Calculated properties

crystal  functional  remark  decadic logarithm of the rate per molecule (s⁻¹) at T = 200 °C with 100 Pa of the co-reactant  decadic logarithm of the rate per molecule (s⁻¹) at T = 300 °C with 100 Pa of the co-reactant  decadic logarithm of the rate per molecule (s⁻¹) at T = 400 °C with 100 Pa of the co-reactant
gas-phase reaction La(OMe)3 + NH3 → La(NH2)(OMe)2 + MeOH  transition-state theory on PBE0-D3(BJ)//ωB97M-V  not checked against measurements; the saddle lies below the separated products; the reactants first form a complex; the barrier from the reactants' complex may be much higher  -1.5  0.2  1.4